Simulation summary

Calculations on the point defect N_O in Lu2O2S [P-3m1] (1 in 12) with DFT (PBEsol) (remark: doubtful: the moment doesn't fit the electron count, so bands are partly filled on this k-mesh) yield a net spin moment of the cell of 0.860 μB and a largest spin moment on one atom of 0.402 μB.
Calculations on the point defect Ge_Al (next to 3 P and 1 Sb) in Al5PAsSb3 [R3m] (1 in 20) with hybrid DFT (HSE06) (remark: doubtful) yield a net spin moment of the cell of 0.500 μB and a largest spin moment on one atom of 0.077 μB.
With DFT (PBEsol), we obtain for H substituting for O (site 1 of 4) in La3ScO6 [Cmc21] (1 in 24) a net spin moment of the cell of 1 μB and a largest spin moment on one atom of 0.077 μB.
With DFT (r2SCAN), we obtain for TiGa6AlAs8 [P1] (middle pair) a net spin moment of the cell of 2 μB and a largest spin moment on one atom of 0.859 μB.
Calculations on the neutral point defect V_Ta (site 1 of 2) in LaAlTa2O8 [Cm] (24-atom cell) with DFT (PBEsol) (remark: doubtful) yield a net spin moment of the cell of 1 μB.
With DFT-LDA, we obtain for a neutral Bi vacancy (site 2 of 3) in Bi3SbSeTe5 [Cm] (30-atom cell) (remark: doubtful) a net spin moment of the cell of 0.007 μB and a largest spin moment on one atom of 0.001 μB.
With DFT (PBEsol), we obtain for the point defect Te_Br (5-fold site) in Rb2HfClBr5 [I4mm] (1 in 20) a net spin moment of the cell of 1 μB and a largest spin moment on one atom of 0.482 μB.
Calculations on N substituting for S in Na2CdSTe [P3m1] (16.7% N) with hybrid DFT (HSE06) yield a net spin moment of the cell of 1 μB and a largest spin moment on one atom of 0.634 μB.